Simulation summary

- capacitor stack at 0 V (film: wurtzite Al0.67Sc0.33N (0001), both electrodes: Ru (0001)), 8 cation planes thick, ordered alloy with zigzag chains of the rarer cation, hcp Ru strained to fit the film, abrupt single-domain model, with 1 N added for each outermost cation at its top interface, polarized toward the top interface: TASK on r2SCAN+rVV10 geometries (remark: the same calculation in HSE06 missed its lab check) EC − EF at the interface that the polarisation points away from 1.95 eV, n-type Schottky barrier with polarisation pointing towards the interface 2.43 eV, hole barrier Φh at the interface with negative bound polarization charge 2.07 eV, depth of the valence-band maximum below the electrode Fermi level (P toward the interface) 1.59 eV
- ZnInGaO4 (R3m), Ag on Zn's site, ordered model, charge +1, no free-carrier scattering, averaged over directions: PBEsol (partly with r2SCAN force constants) + T-matrix and Boltzmann transport (remark: the same calculation in r2SCAN missed its lab check on dopants that give free carriers; the defect's scattering is probably a little low; the real, disordered material conducts heat much less well) lattice heat conductivity for 1 × 10¹⁷ defects per cubic centimetre at 300 K 22.7 W m⁻¹ K⁻¹, phonon heat conductivity for 1 × 10¹⁸ defects per cubic centimetre at 300 K 22.6 W m⁻¹ K⁻¹, phonon thermal conductivity at 300 K and a defect density of 1 × 10¹⁹ cm⁻³ 21.6 W m⁻¹ K⁻¹, lattice heat conductivity for 1 × 10²⁰ defects per cubic centimetre at 300 K 17.6 W m⁻¹ K⁻¹, phonon thermal conductivity at 300 K and a defect density of 1 × 10²¹ cm⁻³ 10.4 W m⁻¹ K⁻¹
- amorphous In2O3, O atom (bonded to 3 In; 3.71 Å from the defect) at interstitial H (charge -1; as a hydroxyl; nearest metals In at 2.4 Å, In at 2.6 Å, In at 2.6 Å, In at 2.9 Å and In at 2.9 Å): DFT (r2SCAN) (remark: such values missed their lab check; a learned potential made the glass; it may ionize in a larger cell; metals trap two of the electrons, and in HSE06 such forms are almost never as stable as charge +1; includes a lasting rearrangement of the glass) electric quadrupole coupling constant C_Q of the O-17 nucleus 5.33 MHz, η (EFG) 0.60
- diamond (C), substitutional Ag, charge -2, spin 1/2, about Cs symmetry, nucleus: Ag with 12 C at 1.90 to 2.59 Å, part of the defect, 1.91 Å from the atom with the most spin: PBEsol on HSE06 geometries spin density integrated over the atom's Voronoi cell 0.211 electrons